Zr4CB3 [P2/m] by r²SCAN → V/N 14 A^3/atom
In3N2As [P63mc] by PBEsol → softest optical mode frequency at q = 0 (negative if unstable) 20.32 cm⁻¹
Pd5Al3 [Cmmm] by HSE06 (remark: doubtful: it includes the strain energy of another functional's geometry) → formation energy from the elements -1.0 eV/atom
lanthanum orthoantimonate (LaSbO4) [C2/c] by r2SCAN+D4 → me* 0.46 m_e
Ti4TaPd3 [P4/mmm] by PBEsol → V/N 16 A^3/atom
ZrVC [P21/m] by PET-OMat-S (machine-learned potential) (remark: doubtful: the cell is unstable against strain in DFT) → bulk modulus 130 GPa
chalcopyrite copper indium telluride, -0.5% biaxial strain in the (110) plane by HSE06 → strain perpendicular to the (110) plane 0.371 %
Al4N3P [P3m1], at 12 GPa by PBEsol → softest optical mode frequency at q = 0 (negative if unstable) 77.09 cm⁻¹
CsRbKSb [F-43m] by LDA (remark: doubtful) → hole effective mass (harmonic mean over directions) 0.673 m_e
Hf2Nb2Cu [I4/mmm] by HSE06 → density of electronic states g(E) within roughly 0.2 eV on either side of the Fermi level 0.757 states/eV per atom
NbW [Cmmm], at 7.5 GPa by LDA → calculated E_gap 0.0 eV
V2TiSiC4 [P3m1], +2.25% uniaxial strain along [0001], other dimensions held by HSE06 → calculated E_gap 0.0 eV
BaPBiO6 [P312] by r²SCAN → static dielectric constant 12
TiTa2C3 [C2/m] by HSE12 → density of electronic states g(E) within roughly 0.4 eV on either side of the Fermi level 0.220 states/eV per atom
Ti2NbPd [Fm-3m] by HSE06 → softest optical mode frequency at q = 0 (negative if unstable) 188.0 cm⁻¹
silver tantalate (AgTaO3) [C2/m] by HSE06 → calculated Eg (direct) 3.287 eV
Cu5Ag [P-6m2] by HSE06 → formation energy from the elements 0.1 eV/atom
CsKNa2Se2 [P4mm] by MGGAC → calculated E_gap 3.2 eV
SrZnC2O6 [R-3], -0.75% biaxial strain in the (10-10) plane by r²SCAN (remark: without LO-TO splitting) → ω_max(Γ) 1426 cm⁻¹
Si4C3Ge [P-43m], +1% biaxial strain in the (001) plane, other dimensions held by BEEF-vdW → density of electronic states g(E) within roughly 0.2 eV on either side of the Fermi level 0.134 states/eV per atom, strain energy per atom 2.708 meV per atom, average in-plane normal stress (+ tensile, − compressive) 3.426 GPa
Pt3TeS5 [Cm], -1.5% uniaxial strain along [010] by HSE06+D3(BJ) → strain energy per atom 2.153 meV per atom, uniaxial stress (+ tensile, − compressive) -2.529 GPa
NS2O [P-1], at 4 GPa by r²SCAN → calculated Eg (direct) 2.278 eV
BaEu4Y [P4/mmm] by PBEsol → magnetic moment per atom 5.0 μB per atom
Sr3Ti2SnO9 [P-3m1], -3.6% uniaxial strain along [11-20] by DD-RSH-CAM → calculated E_gap 5.4 eV